DFT results

A zinc vacancy (V(Zn)) in InGaZnO4 (space group P2/m) (Ga and Zn ordered in rows, charge -1, spin 1/2, about Cs symmetry, nucleus: In with 6 O at 2.13 to 2.23 Å, 2.21 Å from the atom with the most spin, mean of 2 alike) was studied in PBEsol on HSE06 geometries (remark: this charge is never the stable one; the isotropic part lacks core polarization), where its ¹¹⁵In isotropic hyperfine constant equals -128 MHz and its ¹¹⁵In dipolar hyperfine coupling T (A∥ = A_iso + 2T) equals 0.98 MHz. Within PBEsol on HSE06 geometries, Co on In's site in bixbyite In2O3 (space group Ia-3) (charge +1, spin 1/2, on the In site with 6 O at a mean 2.18 Å, about S6 symmetry, nucleus: In with 6 O at 2.14 to 2.23 Å, 6.35 Å from the atom with the most spin, mean of 6 alike) (remark: the isotropic part lacks core polarization) is found to have a ¹¹⁵In isotropic hyperfine constant of -0.27 MHz and a ¹¹⁵In dipolar hyperfine coupling T (A∥ = A_iso + 2T) of 0.06 MHz. Within DFT-HSE06, an indium vacancy (V(In)) in InP (charge -1, spin 1, about C2v symmetry, nucleus: In with 4 P at 2.53 to 2.59 Å, 4.86 Å from the atom with the most spin, mean of 4 alike) (remark: a lower, rearranged state exists; the ground state is unsure; the isotropic part lacks core polarization) is found to have a ¹¹⁵In isotropic hyperfine constant of 13.5 MHz and a ¹¹⁵In dipolar hyperfine coupling T (A∥ = A_iso + 2T) of 1.84 MHz.